[r2SCAN] Co2Pd2AsP [P4mm, #99]: density of states at the Fermi level = 0.21 per eV per atom
[r2SCAN] K2LiMnP2 [Ibam, #72]: density of states at the Fermi level = 0.25 per eV per atom
[r2SCAN] MnPdPtAl [F-43m, #216]: density of states at the Fermi level = 0.34 per eV per atom
[r2SCAN] α-PdSn2: density of states at the Fermi level = 0.34 per eV per atom